HSE06 run on AuInSb (P3m1), (11-20) surface, 6.1 Å film finished: density of states within about 0.2 eV of the Fermi level = 0.272 states/eV per atom
HSE06 run on MgNbCo2 (Fm-3m), (110) surface, 4.2 Å film finished: density of states within about 0.2 eV of the Fermi level = 0.425 states/eV per atom, spin polarisation near the Fermi level = -31.19 %, largest spin moment on one atom = 1.594 μB
LDA run on SrMgAg, (100) film, about 8 Å thick (on the ordered crystal's own axes), with Pt for the outermost Ag (remark: doubtful) finished: density of states within about 0.2 eV of the Fermi level = 0.628 states/eV per atom
rVV10 run on Al1 Ni4 (#87), (001) face, 7.1 Å film finished: density of states within about 0.2 eV of the Fermi level = 1.614 states/eV per atom